compound, symmetry, theory, result, expt.
monoclinic Cl2Pd3S3Se, No. 8, r²SCAN+rVV10, density 5.08 g/cm³; energy above competing phases 24 meV/atom; cohesive energy 3.55 eV/atom, -
rock-salt LuBi, Fm-3m, GGA-PBE, density 10.51 g/cm³; energy above competing phases -225 meV/atom; cohesive energy 4.07 eV/atom; states at Fermi level 0.15 per eV per atom, -
hexagonal N2WZn, No. 194, r2SCAN meta-GGA, density 11.71 g/cm³; energy above competing phases 35 meV/atom; cohesive energy 5.17 eV/atom, -
Cs2Hg3Se4, Ibam, r²SCAN+rVV10, density 6.81 g/cm³; energy above competing phases -36 meV/atom; cohesive energy 2.38 eV/atom, "density = 6.83 g/cm³ (orthorhombic, X-ray density)"